crystal  space group  case  theory  remark  static dielectric constant
Sc<sub>2</sub>CF<sub>2</sub>  P-3m1, no. 164  -  DFT (PBEsol)  -  25.2
Na<sub>2</sub>HgS<sub>2</sub>  I4/mmm, no. 139  same cell size and shape as Na<sub>2</sub>HgSe<sub>2</sub>  DFT (PBEsol)  -  9.3
Rb2GaScO4  P2/m  -  DFT (PBEsol)  -  18.3
Na<sub>3</sub>SeO<sub>4</sub>H  P-43m, no. 215  -  DFT (PBEsol)  -  7.6
KBaBi  F-43m  -  r2SCAN+D4  -  9.3
magnesium hexafluorogermanate  Fm-3m, no. 225  -  DFT (PBEsol)  -  4.8
SrH2CaO2BrCl  Cm  on the lattice of SrH2PbO2BrCl  DFT (r2SCAN)  -  10.1
Sr<sub>2</sub>GaBiO<sub>6</sub>  C2/m, no. 12  same cell size and shape as Sr<sub>2</sub>AuBiO<sub>6</sub>  DFT (r2SCAN)  doubtful  16.1